Computed values

Formula & Case & Functional & Remark & Log10 of the rate constant of molecular desorption in s⁻¹ (150 °C) & Log10 of the rate constant of molecular desorption in s⁻¹ (250 °C) & Log10 of the rate constant of molecular desorption in s⁻¹ (350 °C) & Log10 of the rate constant of molecular desorption in s⁻¹ (450 °C) \\
\hline
methylated a-SiO2 representing SiOCH, with surface densities of 2.8 nm⁻² for Si-CH3 and 1.4 nm⁻² for OH & H2 adsorbed on a full inhibitor layer of (diethylamino)trimethylsilane (bound by SiMe3(NEt2) + H* → SiC3H9* + C4H11N; 0.7 per nm²), simulation cell cross-section 1.45 nm² & transition-state theory on rev-vdW-DF2//r2SCAN+rVV10 & r2SCAN+rVV10 missed its lab check on layers' densities and losses; one patch of a glass that a learned potential made; the slab may have a lower form & 12.9 & 12.9 & 12.9 & 12.8 \\